First-principles data

r2SCAN+U predicts that Ba3MgMo2O9 (C2) has a principal EFG component Vzz at the Mg site of 0.159 ×10²¹ V/m², a quadrupole asymmetry parameter for magnesium of 0.28, an absolute value of the nuclear quadrupole coupling constant of magnesium of 0.764 MHz, a highest Mg NQR frequency of 0.226 MHz, a principal EFG component Vzz at the Mo site of -4.48 ×10²¹ V/m² and a quadrupole asymmetry parameter for molybdenum of 0.28.

r²SCAN gives In4Ca9 (I4/m) a magnetic moment of 0.05 Bohr magnetons per atom.

r2SCAN+rVV10 predicts that GaAgSr3 (Cmcm) has a volume-normalized absorption cross section of a small nanosphere in water (400–700 nm) of 39 μm²/μm³ and a volume-normalized absorption cross section of a small nanosphere in water (700–1350 nm) of 7.6 μm²/μm³.

r²SCAN gives SnRh2La5 (I4/mcm) a ΔHf of -0.72 eV per atom.

r²SCAN predicts that IrNiFeW (I-4m2) has a CIELAB lightness of 81, a CIELAB a* of 1, a CIELAB b* (+ yellow, − blue) of 1 and a CIELAB chroma C* of 2.

r2SCAN + SOC gives C15H8Cl4N2O (P-1) a valence-band spin-splitting energy of 0.00 meV, a spin-splitting parameter α of the valence band of 0.00 eV Å, a conduction-band spin splitting Δc of 0.00 meV and a coefficient α of the linear-in-k spin splitting in the conduction band of 0.00 eV Å.

r2SCAN+rVV10 shifted to the HSE06 gap predicts that Sr4Sb2S (Cmce) has a refractive index extrapolated to infinite wavelength of 2.74, an electronic part of the relative permittivity (εel) of 7.53, a refractive index n (λ = 589 nm) of 3.86, a Δn(λ → ∞) of 0.150, a birefringence (λ = 589 nm) of 0.721 and a direct absorption edge (α = 1 μm⁻¹) of 1.81 eV.

r²SCAN gives Zn11MgCa (C2/m) a dNN(Zn–Zn) of 2.55 Å, a nearest-neighbour bond length d(Mg–Zn) of 2.62 Å and a nearest-neighbour bond length d(Ca–Zn) of 3.16 Å.

r2SCAN shifted to the HSE06 gap + SOC predicts that BiCaNaBr6 (P-31c) has a refractive index extrapolated to infinite wavelength of 2.03, an electronic part of the relative permittivity (εel) of 4.12, a refractive index n (λ = 589 nm) of 2.15, a Δn(λ → ∞) of 0.029, a birefringence (λ = 589 nm) of 0.034 and an Abbe number Vd of 10.

r²SCAN predicts that Li2(UO2)3(P2O7)2 (P-1) has a density-of-states mass of conduction electrons of 35 mₑ, a conduction-band effective DOS at 300 K of 5.3e+21 per cm³, an energy separation between the two lowest conduction bands of 0.01 eV, a hole eff. mass of 7.1 mₑ, a hole density-of-states effective mass of 8.0 mₑ and a valence-band effective DOS at 300 K of 5.7e+20 per cm³.

r²SCAN predicts that Ga2IrCoFe2Ti2 (P-4m2) has a nearest-neighbour bond length d(Co–Ga) of 2.51 Å, a nearest-neighbour bond length d(Fe–Ga) of 2.51 Å, a nearest-neighbour bond length d(Ti–Fe) of 2.52 Å and a nearest-neighbour bond length d(Ti–Ir) of 2.56 Å.

r2SCAN+rVV10 gives CaSn2S5 (Pmmn) an average Bader volume of Ca of 13.9 Å³, an average Bader volume of Sn of 18.1 Å³ and an average Bader volume of S of 32.0 Å³.